Computed values

## Hf₃Cu₂Au [P4mm]
r²SCAN results
dNN(Cu–Au): 2.73 Å
dNN(Hf–Cu): 2.78 Å

## BaZnOTe [Cmcm]
r2SCAN+rVV10 results
dNN(Zn–O): 1.99 Å
dNN(Zn–Te): 2.60 Å
dNN(Ba–O): 2.92 Å

## CsCdInBr₆ [P312]
r2SCAN+rVV10 results
dNN(In–Br): 2.69 Å
dNN(Cd–Br): 2.77 Å
dNN(Cs–Br): 3.56 Å

## LiSc3Br8 [R-3m]
r2SCAN+rVV10 results
dNN(Li–Br): 2.69 Å
dNN(Sc–Br): 2.69 Å

## K₂CdCl₃F [Immm]
r2SCAN+rVV10 results
dNN(Cd–F): 2.18 Å
dNN(Cd–Cl): 2.56 Å
dNN(K–Cl): 3.07 Å

## RbNaNbCl₆ [P3̄1c]
r2SCAN+rVV10 results
dNN(Nb–Cl): 2.43 Å
dNN(Na–Cl): 2.76 Å
dNN(Rb–Cl): 3.23 Å

## CsAcMnTe₃ [P2₁/m]
r2SCAN+rVV10 results
dNN(Mn–Te): 2.70 Å
dNN(Ac–Te): 3.29 Å
dNN(Cs–Te): 3.83 Å

## Ho5Sb3 [P63/mcm]
r2SCAN+rVV10 results
dNN(Ho–Sb): 3.02 Å
nearest-neighbour Ho–Ho distance: 3.10 Å